Calculated properties

Compound; Case; Method; Remark; O 1s binding energy (referenced to the vacuum level of the adsorbate-free surface, calibrated to one measured line) [eV]; O 1s chemical shift referenced to the substrate's own O 1s line [eV]
α-cristobalite SiO2(101) with 4.9 single silanols per nm²; "surface O atom (bonded to Si, and to Si of the adsorbate; 0.1 Å above the adsorbate-free surface's top heavy atom) beside the adsorbed product of the step O-SiH2I* + H2O → O-SiH2(OH)* + HI (earlier: SiH2I2 binds at O-H and loses I as HI), coverage 0.61 per nm²"; PBEsol ΔSCF on r2SCAN+rVV10 geometries; "its lab check passed, but had no case like this; the product may have lower forms"; 537.97; 0.03